Computed values

bare β-Si3N4 (0001) surface, surface Si atom (bonded to 3 N, and to S of the adsorbate; 0.3 Å below the adsorbate-free surface's top heavy atom) beside intact adsorbed H2S, coverage 0.67 per nm²
functional: r²SCAN+rVV10
remark: the surface is metastable, as it has a lower form; at best metastable, as a reacted form is lower
d_min(Si–N): 1.62 Å
max. Si-N bond distance: 1.79 Å
r(Si_surf–S_ads): 2.31 Å